Calculations on AcInTeO6 (space group P-31c, No. 163) with DFT (r2SCAN) yield a computed lowest direct bandgap including spin-orbit interaction of 3.41 eV.
With DFT (r2SCAN), we obtain for TlAgMgF6 (space group P42nm) a computed lowest direct bandgap including spin-orbit interaction of 0.93 eV.
Calculations on C8H20CdI4N2 (space group P2/c, No. 13) with r²SCAN+rVV10 yield a computed lowest direct bandgap including spin-orbit interaction of 3.43 eV.
With DFT (r2SCAN), we obtain for Na3Tl(PO4)2 (space group C2/m, No. 12) a computed lowest direct bandgap including spin-orbit interaction of 2.81 eV.